Calculated properties

Within r2SCAN+rVV10, Ti2Mo2CN (I-4m2) is found to have a density of states within about 0.2 eV of the Fermi level of 0.775 states/eV per atom.
A (110) slab of PtCuO2 (Pmna) (4.9 Å film) was studied in DFT (PBE), where its density of states within about 0.2 eV of the Fermi level equals 0.633 states/eV per atom.
Within revPBE, a (110) slab of AuIn (P4/mmm) (8.0 Å film) is found to have a density of states within about 0.2 eV of the Fermi level of 0.319 states/eV per atom.
A (001) slab of C49 zirconium disilicide (9.1 Å film) was studied in DFT (PBEsol) (remark: doubtful), where its density of states within about 0.2 eV of the Fermi level equals 0.322 states/eV per atom.
TaNbN2 (Pmm2) was studied in DFT (PBEsol), where its density of states within about 0.2 eV of the Fermi level equals 0.084 states/eV per atom.
Within DFT-LDA, a (10-10) film of CrTe (about 10 Å thick, with Se for the outermost Te) is found to have a density of states within about 0.2 eV of the Fermi level of 0.635 states/eV per atom, a spin polarisation near the Fermi level of 31.33 % and a largest spin moment on one atom of 4.039 μB.
A (001) slab of CaC2-type lanthanum dicarbide (6.5 Å film) was studied in DFT-LDA, where its density of states within about 0.2 eV of the Fermi level equals 0.300 states/eV per atom.
A (11-20) slab of CrN (chromium nitride) (P-6m2) (9.4 Å film) was studied in vdW-DF-C09, where its density of states within about 0.2 eV of the Fermi level equals 0.908 states/eV per atom.
A (11-20) slab of hexagonal tungsten mononitride (P-6m2) (8.5 Å film) was studied in DFT (PBEsol), where its density of states within about 0.2 eV of the Fermi level equals 0.534 states/eV per atom.
Within PBE+D3(BJ), a nanosheet of MoReS3Se (Pmn21) (2 layers) is found to have a density of states within about 0.2 eV of the Fermi level of 0.462 states/eV per atom.
A (100) slab of PdNi2 (Immm) (5.3 Å film) was studied in DFT (PBE), where its density of states within about 0.2 eV of the Fermi level equals 1.905 states/eV per atom, its spin polarisation near the Fermi level equals -83.01 % and its largest spin moment on one atom equals 0.836 μB.
Within DFT-LDA, a (111) slab of bcc tantalum (22.0 Å film) is found to have a density of states within about 0.2 eV of the Fermi level of 1.297 states/eV per atom.
Within DFT (PBE), the (11-20) surface of AgCuAl2 (P-6m2) (8.5 Å film) is found to have a density of states within about 0.2 eV of the Fermi level of 0.352 states/eV per atom.
Within DFT (PBE), a (100) slab of orthorhombic TiNiSi (Pnma) (6.2 Å film) is found to have a density of states within about 0.2 eV of the Fermi level of 0.851 states/eV per atom.
Within DFT (PBEsol), the (100) surface of Pt2GeSi (Pmma) (9.8 Å film) is found to have a density of states within about 0.2 eV of the Fermi level of 0.200 states/eV per atom.
Within DFT-LDA, a nanosheet of ZrMoSe2Te2 (Pm) (1 layer) is found to have a density of states within about 0.2 eV of the Fermi level of 0.524 states/eV per atom.
Within DFT (PBEsol), the (110) surface of rock-salt TiN (Fm-3m) (6.0 Å film) is found to have a density of states within about 0.2 eV of the Fermi level of 0.546 states/eV per atom.
A (10-10) slab of FeSb (iron monoantimonide) (P63/mmc) (10.3 Å film) was studied in DFT (PBEsol), where its density of states within about 0.2 eV of the Fermi level equals 1.192 states/eV per atom, its spin polarisation near the Fermi level equals -53.39 % and its largest spin moment on one atom equals 1.661 μB.
A nanosheet of Ta2NiSe5 (tantalum nickel selenide) (Cmcm) (2 layers) was studied in DFT (PBE), where its density of states within about 0.2 eV of the Fermi level equals 0.199 states/eV per atom.
A (110) slab of TiW2 (C2/m) (7.8 Å film) was studied in DFT (PBE), where its density of states within about 0.2 eV of the Fermi level equals 1.118 states/eV per atom.
face-centered cubic zirconium was studied in DFT-LDA, where its density of states within about 0.2 eV of the Fermi level equals 1.524 states/eV per atom and its mean Fermi velocity equals 4.820 10⁵ m/s.
A (001) slab of Ta2TiC3 (Immm) (4.7 Å film) was studied in DFT (PBEsol), where its density of states within about 0.2 eV of the Fermi level equals 0.691 states/eV per atom.
Within r2SCAN meta-GGA, a film with its surfaces parallel to the (0001) planes of Ag (silver) (about 7 Å thick, with In for the outermost Ag) (remark: doubtful) is found to have a density of states within about 0.2 eV of the Fermi level of 0.291 states/eV per atom.
Within rev-vdW-DF2, a (10-10) slab of LiAuSn2 (P-3m1) (3.8 Å film) is found to have a density of states within about 0.2 eV of the Fermi level of 0.447 states/eV per atom.